First-principles data

[LDA] Zr2Mn3Ge4 in Fmmm: magnetic moment per atom = 0.53 μB per atom
[LDA] Cu2SnTe3 in Cm: volume per atom = 27.5 A^3/atom